Calculated properties

- KNa2Au3P2 (R-3m): PET-MAD-S 1.6 (machine-learned potential) bulk modulus 33 GPa
- LiTaOsGe (F-43m): DFT (PBEsol) bulk modulus 206 GPa